magnesium zinc manganese oxide (Mg₁₄ZnMnO₁₆) (P4/mmm, no. 123) was studied in r2SCAN+U, where its largest atom-resolved magnetic moment equals 4.15 μB, its spontaneous magnetization equals 0.00 T and its lowest energy among non-FM spin configurations, referenced to FM equals -27 meV per magnetic atom.